Computed values

With PBE0-D3(BJ)/SMD//B3LYP-D4, we obtain for the aqueous-phase H2O2 oxidation of the Si(SiH3)F2-SiH3 cluster model of Si at its Si-Si bond (cluster-continuum, 1 added explicit waters, etchant at 1 M, stepwise oxidative path) (remark: this method missed its lab check; a structure keeps a stray imaginary mode) a third-transition-state Gibbs energy measured from the separated reactants, for formation of the Si-O bond, breaking of the Si-Si and O-O bonds and transfer of H, 25 °C of 71.8 kJ mol⁻¹.

With PBEsol, we obtain for the band of the less bonded S-H stretch of hydrogen-bonded SH2 bonded to Zn (one mode per cell) at the reacting site before the step S-H* + HfCl4 → S-HfCl3* + HCl on zinc-blende ZnS(110), with one H2S for each top Zn, a third of them split into SH and H (1.2 nm² cell) (remark: not checked against measurements) an integrated IR absorption intensity per cell, polarised along the surface normal of 4.8 km/mol.

With PBEsol, we obtain for the band of the scissor of SiH2 bonded to two Si (mixed with the antisymmetric deformation of SiH3 bonded to Si; one mode per cell) at the reacting site after the step Si2H6(g) → Si2H5* + H* (at the two atoms of one dimer (bare Si and bare Si)) on Si0.5Ge0.5(001)-2×1 (clean) (cell area 2.5 nm²) (remark: the product may have lower forms) a harmonic wavenumber of 854 cm-1.

With LDA on r2SCAN+rVV10 geometries, we obtain for a free-standing (111) film of 6 cation layers cut from polar orthorhombic (Pca21) Hf0.5Zr0.5O2 (polar axis c, Hf and Zr in alternate planes, with 1 × (OH⁻ added on the positive face and H⁺ added on the negative face), doped with 2 N for O and 1 O vacancy per 45 Å² cell, dopants in the middle layers) (remark: not checked against measurements) a solution energy with NH3 consumed and H2O released of 2.998 eV per N.

With RPBE ΔSCF on r2SCAN+rVV10 geometries, we obtain for an N atom (in C2H6N; bonded to 2 C, and to 2 Mo of the surface) of reacted ZrCp(NMe2)3 (split into C9H17N2Zr (on Mo and O) and C2H6N (on Mo)) on Mo(110), with half a layer of O in threefold hollows (2×1) (coverage 0.89 per nm²) (remark: not checked against measurements; other products may be lower) a core-level N 1s binding-energy shift (relative to N bonded to 2 C and Zr in gaseous ZrCp(NMe2)3, a mean over 3 such atoms, after adding the adsorbate-free surface's work function) of 0.49 eV.

With r2SCAN+rVV10, we obtain for the reaction OH(surface) + 1/2 Cl2(g) → Cl(surface) + 1/2 O2(g) + 1/2 H2(g) on structurally rearranged OH-functionalized amorphous Al2O3 surface following OH-to-Cl ligand exchange at 3.6 nm⁻² (1.11 nm² surface cell) (remark: not checked against measurements; a rebuilt layer, which a real surface needn't reach; one patch of a glass that a learned potential made) a coverage-averaged reaction energy, 0 → this coverage of 1.38 eV.

Calculations on wurtzite GaN with Zn on 25% of the cation sites and Ge on 25% of the cation sites (stress-free, one quasi-random Ga24Zn12Ge12N48 cell) with LDA (remark: not checked against measurements) yield a thickness-mode electromechanical coupling coefficient kt² of 1.3 %.

Calculations on polar o-Hf0.5Zr0.5O2 with 3.12% of the cations replaced by Zn and 1.56% of the O sites left vacant as compensation ((111)-oriented film, ε = +2% (biaxial), one Zr16Hf15ZnO63 special quasirandom structure, monodomain, x1 along the long cell axis, x3 along P referenced to fluorite) with r²SCAN (remark: not checked against measurements) yield an elastic constant C11 of 245 GPa, an elastic constant C22 of 362 GPa, an elastic constant C33 of 367 GPa, an elastic constant C23 of 111 GPa, an elastic constant C13 of 62 GPa and an elastic constant C12 of 84 GPa.

With PBEsol on HSE06 geometries, we obtain for Ti-site Al adjacent to an interstitial H atom in rutile TiO2 (charge -1, spin 1/2, about C1 symmetry, nucleus: Al with 6 O at 1.87 to 1.97 Å, part of the defect, 3.49 Å from the atom with the most spin) (remark: the isotropic part lacks core polarization) an a_iso(²⁷Al) of 0.17 MHz and a b(²⁷Al) = (A∥ − A_iso)/2 of 0.20 MHz.

With ωB97M-V//ωB97X-D3(BJ), we obtain for the gas-phase ligand metathesis of bis(cyclopentadienyl)dihydridomolybdenum with SiCl4 giving chlorobis(cyclopentadienyl)hydridomolybdenum and SiHCl3 an Eckart-barrier tunneling enhancement factor at the highest saddle point at 100 °C of 1, an Eckart-barrier tunneling enhancement factor at the highest saddle point at 200 °C of 1, an Eckart-barrier tunneling enhancement factor at the highest saddle point at 300 °C of 1 and an Eckart-barrier tunneling enhancement factor at the highest saddle point at 400 °C of 1.

With r2SCAN ΔSCF on r2SCAN+rVV10 geometries, we obtain for a Zr atom (bonded to 4 N, and to 2 Ru of the surface) of intact adsorbed Zr(NEtMe)4 on bare (0001)-oriented ruthenium surface (coverage = 0.63/nm2) (remark: its lab check passed, but had no case like this; its calibration, in a metal, may not carry over; less sure for a transition metal in a compound) a binding energy of the Zr 3d5/2 photoemission line (zero at the Fermi level, calibrated using one measured line) of 180.00 eV.

With r²SCAN, we obtain for interstitial Pt in wurtzite GaN (space group P63mc) (charge +4) (remark: such values missed their lab check, which had only other elements) an initial-state Ga 2p core-level binding energy shift relative to the pristine crystal, averaged over 2 atoms at 2.4 Å from the defect center (lower value of 2 inequivalent site types at that distance) of 2.45 eV, an initial-state ΔEB(Ga 2p) w.r.t. perfect crystal (one atom at r = 2.4 Å from defect center, higher-valued of 2 site types at this r) of 2.66 eV, a mean initial-state Ga 2p binding energy shift of 2 atoms at 2.8 Å from the defect centre, relative to the pristine crystal of 1.53 eV, an initial-state chemical shift of the gallium 2p binding energy for one atom 2.9 Å from the centre of the defect, referenced to the perfect lattice of 1.69 eV and a mean initial-state Ga 2p binding energy shift of 2 atoms at 3.7 Å from the defect centre, relative to the pristine crystal of 1.38 eV.

With HSE06, we obtain for Si-site Ga adjacent to an interstitial Cu atom in quartz (SiO2) (space group P3221) (charge -1, spin 1/2, about C1 symmetry, nucleus: Cu with 2 O at 1.96 to 2.29 Å and 1 Si at 2.34 Å, part of the defect and with the most spin) (remark: this charge is never the stable one) a N↑ − N↓ in the atom's Voronoi cell of 0.351 electrons, an atomic s spin population ρs (PAW sphere) of 0.118 electrons and a l = 1 component of the spin population in the atom's PAW sphere of 0.027 electrons.

With DD-r2SCAN, we obtain for a substitutional Sb dopant adjacent to a vacancy in diamond cubic Si (lowest-energy structure taken separately for each charge) (remark: the spin is unsure) a minimum principal component of the elastic dipole tensor, charge state +1, Fermi level at the valence band maximum (positive for expansion) of -11.7 eV, a median eigenvalue of Pij for q = +1 and EF = Ev (positive = lattice expansion) of -4.1 eV and a P_max(q = +1, EF = E_VBM), largest eigenvalue of the elastic dipole tensor (positive = expansion) of 6.9 eV.

With r²SCAN, we obtain for an In atom (bonded to 6 O; 3.00 Å from the defect) at interstitial H (charge -1; as a hydroxyl; nearest metals Zn at 2.5 Å, Zn at 2.7 Å, In at 2.7 Å, In at 3.0 Å and In at 3.0 Å) in amorphous In-Zn mixed oxide with a molar In-to-Zn ratio of 2:1 (remark: such values missed their lab check, which had only other elements; a learned potential made the glass; the structure isn't a minimum in HSE06; it may ionize in a larger cell; metals trap two of the electrons, and in HSE06 such forms are almost never as stable as charge +1; includes a lasting rearrangement of the glass) a quadrupole coupling constant C_Q of ¹¹⁵In of 148 MHz and a quadrupolar asymmetry parameter ηQ of 0.87.

With ωB97M-V/SMD//B3LYP-D4, we obtain for the aqueous reaction of HF with the Si model cluster SiH3-SiH3 that cleaves its Si–Si bond (1 M etchant, 4 more waters treated explicitly, associative channel) (remark: this method missed its lab check; the change with temperature is unreliable; a structure keeps a stray imaginary mode) a Gibbs energy of activation at 80 °C taken as the largest increase from the reactants or any preceding minimum of 105.6 kJ mol⁻¹ and a log10(k_Eyring/s⁻¹) per bond at 80 °C with 1 mol/L etchant of -2.7.

Calculations on the reaction SiH2I2* → SiHI2* + H* on Si-terminated tetragonal MoSi2(112) precovered with 5.6 I per nm² (1.24 nm² cell) with r2SCAN+rVV10//rev-vdW-DF2 (remark: the same calculation in rev-vdW-DF2 missed its lab check on clean surfaces' barriers; the barrier may be far too high, as the path may not begin at the reactant's lowest pose; the surface itself rearranges; the layer rearranges into a higher form than its reference, and a lower one may exist; the search may have missed a lower arrangement of the layer) yield a transition-state energy relative to the gas-phase reactant of 0.93 eV.

Calculations on the reaction Si-CH3 + CH3OH → Si-OCH3 + CH4 of one molecule with one Si-CH3 bond in porous organosilicate glass (SiCOH) with two methyl groups to three Si (modelled as Si27C18O45H54) (at one 1.84 Å bond picked as typical, with the attacked Si bonded to 3 O and 1 C, and the leaving C to 3 H and 1 Si at angles of 111°, 111° and 111° to the bond) with r2SCAN+rVV10 (remark: this method missed its lab check on reaction energies; the glass is a bond-switching model) yield a ΔG of reaction with the byproduct outgassed at 25 °C, 1 bar per gas of -1.12 eV, a ΔG of reaction with the byproduct outgassed at 400 °C, 1 bar per gas of -1.00 eV and a ΔG of reaction with the byproduct outgassed at 900 °C, 1 bar per gas of -0.83 eV.

Calculations on a shorted capacitor of polar (Pca21) Hf0.5Zr0.5O2 (001) between W(110) electrodes (8 cation planes thick, ordered alloy, bcc W strained to fit the film, single domain, polarization counted from cubic fluorite, with Si in place of all the outermost cations at its top interface) with PBEsol on r2SCAN+rVV10 geometries (remark: not checked against measurements; an interface reacted; such voltages were far off in lab checks, mostly with the wrong sign) yield a built-in potential at zero displacement field (top minus bottom electron barrier) of -0.12 V.

Calculations on gaseous TaCl4Br (name: bromotetrachlorotantalum) with G0W0@ωB97X-D3(BJ)//ωB97X-D3(BJ) (remark: not checked against measurements) yield a negative of the energy of occupied level 7 relative to vacuum, counted from the highest, degenerate levels grouped of 13.7 eV, a negative of the energy of occupied level 8 relative to vacuum, counted from the highest, degenerate levels grouped of 13.9 eV, a negative of the energy of occupied level 9 relative to vacuum, counted from the highest, degenerate levels grouped of 14.3 eV, a negative of the energy of occupied level 10 relative to vacuum, counted from the highest, degenerate levels grouped of 14.9 eV, a negative of the energy of occupied level 11 relative to vacuum, counted from the highest, degenerate levels grouped of 24.7 eV and a negative of the energy of occupied level 12 relative to vacuum, counted from the highest, degenerate levels grouped of 24.9 eV.

With HSE06, we obtain for ruthenium interstitial embedded in the layer of an unsupported 2H-WSe2 monolayer (remark: the same atoms are lower as another defect; such sites, shapes and spins missed their lab check) a M_tot (spin only, q = -1) of 1 μ_B, a dNN(Ru–W), q = -1 of 2.16 Å and a Ru Bader charge, charge state -1 of -0.14 e.

Calculations on gaseous PtCl (name: platinum monochloride) with binary-encounter-Bethe (BEB) theory on Hartree-Fock orbitals with an ωB97M-V threshold (remark: not checked against measurements) yield a total electron-impact ionization cross section at 10 eV of 0.0603 Å².

Calculations on B out-diffusion at Al-terminated Al3Ti(110) (1.4 B nm⁻², initial state: lowest-energy site 2.15–5 Å deep, final state: lowest-energy site ≤ 2.15 Å deep) with BEEF-vdW + harmonic transition-state theory on rescaled rev-vdW-DF2 geometries and vibrations (remark: not checked against measurements) yield a log₁₀ rate constant (s⁻¹) at 200 °C of 0.7, a log₁₀ rate constant (s⁻¹) at 300 °C of 2.8 and a log₁₀ rate constant (s⁻¹) at 400 °C of 4.3.

Calculations on the aqueous cleavage of the Si-N bond of SiF2-NH in the ring SiF2NH(SiH2NH)2 (a cluster model of silicon nitride) by water (helped by H3PO4) (3 further explicit waters, etchant at 1 mol/L, associative path) with B3LYP-D4/C-PCM (remark: this method missed its lab check; ωB97M-V's Si-N barriers are far below those from measured etch rates) yield a Gibbs free energy at 25 °C of the upper point relative to the lower point (points taken from the ωB97M-V barrier) of 60.0 kJ mol⁻¹.